| Formula | Symmetry | System | Theory | Remark | Result |
|---|---|---|---|---|---|
| orthorhombic PtSi | Pnma | +3% uniaxial strain along [001], other dimensions held | PET-OMat-S (machine-learned potential) | - | energy relative to the unstrained cell 11.06 meV/atom; uniaxial stress, positive in tension 7.383 GPa |
| Zn2ScAl3O8 | R-3m | +0.8% isotropic strain within the (0001) plane | WC | - | energy relative to the unstrained cell 1.517 meV/atom; mean in-plane stress, positive in tension 2.950 GPa |
| MoFe2Al | I4/mmm | +1.5% isotropic strain within the (001) plane | EAM (force field) | doubtful | energy relative to the unstrained cell 3.148 meV/atom; mean in-plane stress, positive in tension 2.444 GPa |
| Fe4Co3Ni | Pmm2 | +2% isotropic strain within the (010) plane | PBEsol | doubtful | energy relative to the unstrained cell 10.69 meV/atom |